{"formula": "Mn2TiS6", "sg": "P-3m1", "case": "chlorine substitutional on sulfur (site 2 of 3), substitution level 1/24", "xc": "rVV10", "substitution energy E_sub [eV]": -0.46}
{"formula": "Rh2Si", "sg": "Pnma", "case": "tin substitutional on silicon, substitution level 1/8", "xc": "r²SCAN+SOC", "remark": "doubtful: it includes the strain energy of another functional's geometry", "substitution energy E_sub [eV]": 1.74}